Calculated properties

crystal  system  method  remark  result
sandwich of non-crystalline Al2O3 between tungsten (110) slabs enriched in oxygen by 6.2 atoms per nm²  N on O's site (1.2 Å outside the electrode's outer plane; nearest its centre are N at 0.0 Å, Al at 1.8 Å and W at 2.0 Å) in a stack  PBEsol on r2SCAN geometries  atoms' shifts narrowly missed their lab check; one small model of the interface; the stack has a lower, rebuilt form  Al 2p ΔBE due to the defect (initial state, single atom, r = 3.7 Å from the defect centre) -0.06 eV
Si3N4/Al0.25Ga0.75N structure with polar interfaces  N vacancy (charge +3; 3.3 Å into the Al0.25Ga0.75N from the interface at the N face (000-1) of Al0.25Ga0.75N; nearest its centre are Al at 2.2 Å, Ga at 2.3 Å and Ga at 2.3 Å) in a stack  PBEsol on HSE06 geometries  atoms' shifts narrowly missed their lab check; one small model of the interface  Al 2p ΔBE due to the defect (initial state, single atom, r = 2.2 Å from the defect centre) 1.11 eV; defect-induced ΔEB(Ga 2p) (initial state, averaged over 2 atoms 2.3 Å from the defect center) 1.59 eV; Ga 2p ΔBE due to the defect (initial state, single atom, r = 2.4 Å from the defect centre) 1.82 eV; N 1s ΔBE due to the defect (initial state, single atom, r = 2.5 Å from the defect centre) 1.81 eV; N 1s ΔBE due to the defect (initial state, single atom, r = 2.8 Å from the defect centre) -0.55 eV; defect-induced N 1s core-level binding energy shift (initial-state approximation, single atom at 3.1 Å from the defect centre, lower-valued of 2 groups there) 1.06 eV